Simulation summary

compound	symmetry	case	functional	electron affinity [eV]
magnesium heptaboride (MgB7)	Imma	(110) face, outermost layer half a layer of B, subsurface Mg, from the bulk band edges	DFT-HSE06	2.64
Cu2GaBSe4(101)	I-4	outermost layer Cu, subsurface Se and Cu, from the bulk band edges	DFT-r2SCAN	3.57
Ag2CdSiTeS3	Cm	(110) surface, ending in half a plane of Te over Ag, from the bulk band edges	DFT-r2SCAN	4.85
strontium stannate (SrSnO3)	Imma	(121) face, outermost layer 2 O, subsurface O, from the bulk band edges	DFT-HSE06	4.11
Ba(SCN)2	C2/c	(100) surface, ending in S over C, from the bulk band edges	DFT-r2SCAN	2.48
BeSiAsP	Cc	(010) surface, ending in SiAs over BeP, from the bulk band edges	DFT-HSE06	4.03
Na4CoO4	P-1	(101) surface, ending in Na over NaO, from the bulk band edges	DFT-HSE06	1.64
Cu2MgSiSe4	I-42m	(105) surface, ending in Cu over Se and Mg, from the bulk band edges	DFT-HSE06	3.65
Ba2NbWN5	Cmc21	(100) surface, ending in Ba2NbWN5 over Ba2NbWN5, from the bulk band edges	DFT-HSE06	1.80
SrAl2S4	Fddd	(010) surface, ending in S over 2 Sr, from the bulk band edges	DFT-r2SCAN	1.37
Na2MnP2O7	P-1	(001) surface, ending in NaO over P, from the bulk band edges	DFT-HSE06	-0.13
Nb2PS10(001)	P21212	outermost layer S, subsurface 2 S, from the bulk band edges	r2SCAN+rVV10	3.73